Simulation summary

r²SCAN predicts that a Ga atom (bonded to 4 O; 3.46 Å from the defect) at interstitial H (charge -1; as H on metal; nearest metals Zn at 1.7 Å, Zn at 1.7 Å, Ga at 2.8 Å, Zn at 3.4 Å and Ga at 3.5 Å) in amorphous InGaZnO$_4$ (remark: not checked against measurements; a learned potential made the glass; usually not the lowest form at this charge; includes a lasting rearrangement of the glass; without the cell's charged background, about 0.2 eV higher per unit of positive charge; with the core hole its sign may differ) has an initial-state Ga 1s binding-energy shift (relative to its element's mean in the defect-free film) of -0.40 eV and an initial-state Ga 1s binding-energy shift (relative to the same atom without the defect) of -0.05 eV.